{"compound": "Mg_Cu at the θ-CuAl2(001)/TiN(001) CSL interface with Al termination of the θ-CuAl2", "system": "preferred site, area per solute 0.72 nm², surface cell ratio 1:4, relative rotation 0°, residual TiN strain 0.3% / 0.3%", "method": "r²SCAN", "remark": "an idealized interface, with no sites tried inside the TiN", "shortest Mg-Cu distance from the solute [Å]": 2.42, "shortest Mg-Al distance from the solute [Å]": 2.61, "Voronoi volume of the Mg solute [Å³]": 14.8}
{"compound": "regular Si-Si bond with added 2 F near the interface of SiO2 on Si0.75Ge0.25(001) strained to Si", "system": "z = 1.5 Å into Si0.75Ge0.25, with z = 0 at interface 1", "method": "r²SCAN", "remark": "one site in one model; includes a wider rearrangement of the stack; its depth differs with its charge; not checked against measurements", "energy released on binding 2 free F atoms at constant charge 0 [eV]": 9.39, "Eb relative to 2 isolated F atoms (Eb > 0 if bound), EF at the valence band maximum of Si0.75Ge0.25 [eV]": 9.39, "binding energy of 2 F atoms with respect to free atoms, positive for bound, Fermi level at the middle of the Si0.75Ge0.25 band gap [eV]": 9.39, "binding energy relative to 2 atomic F (positive if bound), EF = E_VBM + Eg of Si0.75Ge0.25 [eV]": 9.39}
{"compound": "a free-standing (-201) film of 6 cation layers cut from θ (C2/m) Al2O3", "system": "indexed on a 11.8 × 2.9 × 5.6 Å cell, 2×1 cell, with 2 HF taken up on each face per 41 Å² cell", "method": "PBEsol on r2SCAN+rVV10 geometries", "remark": "not checked against measurements; sensitive to the arrangement of H", "magnitude of the vacuum-level step across the film [eV]": 0.00}
{"compound": "cleavage of the Ge-O bond in GeF3-OSi(OH)3 (a model cluster for Ge silicate) by aqueous HCl", "system": "3 more waters included explicitly, 1 mol dm⁻³ etchant with its components already associated, proceeds associatively", "method": "PBE0-D3(BJ)/SMD//B3LYP-D4", "remark": "this method missed its lab check", "complexation free energy at 25 °C (reactant complex minus separated reactants) [kJ mol⁻¹]": 10.2, "G_rel of the 1st intermediate (adduct, T = 25 °C, referenced to separated reactants) [kJ mol⁻¹]": -32.1, "Gibbs energy at 25 °C of the second transition state, where the germanium–oxygen bond forms, referenced to infinitely separated reactants [kJ mol⁻¹]": -9.1, "ΔG(IM2) relative to isolated reactants (adduct, T = 25 °C) [kJ mol⁻¹]": -24.1, "Gibbs free energy change for forming the third intermediate (adduct) from the isolated reactants at 25 °C [kJ mol⁻¹]": -29.6, "ΔG for forming the fourth intermediate, an adduct, from the isolated reactants at 25 °C [kJ mol⁻¹]": -12.0}
{"compound": "anatase-phase TiO2/ZrO2 superlattice with (100) interfaces", "system": "stacking 2/2, all stresses relaxed, space group P2/c, reference axes of ideal anatase", "method": "GGA-PBEsol", "remark": "not checked against measurements", "ionic polarisation (point-charge model, formal valences) [μC/cm²]": 0.0}
{"compound": "zinc blende SiGe", "system": "cobalt dopant on a silicon site (Co_Si), an ordered alloy, charge 0, spin 1/2, about C3v symmetry, nucleus: Co with 4 Ge at 2.35 to 2.40 Å, part of the defect and with the most spin", "method": "HSE", "remark": "may be spin-contaminated", "Voronoi spin population of the atom [electrons]": 2.092, "s-projected spin magnetization within the atom's PAW sphere [electrons]": 0.017, "spin-up minus spin-down p occupation in the atom's PAW sphere [electrons]": -0.001, "d contribution to the site's PAW-sphere spin magnetisation [electrons]": 2.000}
{"compound": "reaction TiI4* + Si* → TiI3* + SiI* on Si/Ti-terminated C54-TiSi2(131) (axes a < b < c)", "method": "RPBE//rev-vdW-DF2", "remark": "this method puts whole depositions too far uphill", "ΔEr (each adsorbed species calculated separately) [eV]": -0.33}
{"compound": "MoP", "space_group": "P-6m2", "system": "chlorine at an interstitial site (Cl_i), lowest-energy site, Cl coordinated by 3 Mo and 6 P, relative to gas-phase Cl2", "method": "RPBE on rescaled r2SCAN geometries", "remark": "not checked against measurements", "E_sol (no ZPE) [eV]": 6.62, "ZPE-corrected solution energy (ZPE from r2SCAN) [eV]": 6.68}